Calculated properties

monoclinic HfO2 (P21/c), F on O's site next to Y on Hf's site, in its lowest form at each charge | HSEsol (remark: not checked against measurements) | defect relaxation volume in charge state -1 at E_F = E_VBM: 10.5 Å³ | relaxation volume of the defect with charge -1, electron chemical potential at the CBM: 8.7 Å³
hafnium zirconate (No. 7), pair made of gallium at the hafnium position and nitrogen at the oxygen position (Ga_Hf–N_O), polar orthorhombic phase, Hf and Zr in alternate (001) planes, charge +1, spin 1/2, on the O site with 2 Hf and 1 Zr at a mean 2.11 Å, about C1 symmetry, nucleus: Ga with 4 O at 1.86 to 2.15 Å and 1 N at 1.92 Å, part of the defect, 1.92 Å from the atom with the most spin | PBEsol on HSE06 geometries | nuclear quadrupole coupling constant (NQCC) of gallium-69: -41.7 MHz | site spin magnetisation (Voronoi-cell integration): -0.004 electrons